* InAuTe2 (I-42d, tetragonal): DFT (PBEsol) lowest optical-branch frequency at the BZ center (negative for an imaginary mode) 21.88 cm^-1
* Ga2SrBa (P4/mmm, tetragonal): PBEsol+D3(BJ) (remark: doubtful: it includes the strain energy of another functional's geometry) formation energy per atom -0.35 eV atom⁻¹
* Tl2HSeBr (P21/m, monoclinic), +2.4% biaxial strain parallel to (001): r2SCAN meta-GGA cell volume per atom 29.0 Å3/atom
* Mo3TaNb4 (P4/mmm, tetragonal): WC DOS within ~0.2 eV of E_F 0.852 states/eV per atom